{"formula": "BiMnFeAmO6", "sg": "P21", "xc": "r2SCAN+U shifted to the HSE06 gap", "refractive index at long wavelengths": 2.60, "electronic permittivity": 6.74, "refractive index at 589 nm": 2.96, "birefringence at long wavelengths": 0.018, "birefringence at 589 nm": 0.136, "onset of direct absorption at 1 per μm [eV]": 2.17}
{"formula": "RbCdInCl6", "sg": "P312", "xc": "r2SCAN+rVV10", "theoretical least direct gap [eV]": 4.26}
{"formula": "KF4", "sg": "P4/mbm", "xc": "DFT-r2SCAN", "mean Bader charge (K) [e]": 0.93, "mean Bader charge (F) [e]": -0.23}
{"formula": "ordered GaSb0.5P0.5", "sg": "P-4m2", "xc": "r2SCAN+rVV10 shifted to the HSE06 gap", "refractive index at 589 nm (across c)": 3.94, "refractive index at 589 nm (along c)": 3.92}
{"formula": "Tl3Mn2CrF9", "sg": "C2/m", "xc": "DFT-HSE06", "theoretical least direct gap [eV]": 2.60, "theoretical band gap with spin-orbit coupling [eV]": 2.38}
{"formula": "Ba3CuFe2O9", "sg": "C2/m", "xc": "r2SCAN+U", "mean Bader charge (Ba) [e]": 1.59, "mean Bader charge (Cu) [e]": 1.28, "mean Bader charge (Fe) [e]": 1.93, "mean Bader charge (O) [e]": -1.10}
{"formula": "MgMn3Pt12", "sg": "P4/mmm", "xc": "DFT-r2SCAN", "states at Fermi level with spin-orbit coupling [per eV per atom]": 0.77, "cohesive energy with spin-orbit coupling [eV/atom]": 5.09}
{"formula": "ZrTiNi2Cu2Al2", "sg": "P-4m2", "xc": "DFT-r2SCAN", "absorption of a small sphere in water (400 to 700 nm) [μm²/μm³]": 13, "absorption of a small sphere in water (700 to 1350 nm) [μm²/μm³]": 6.3}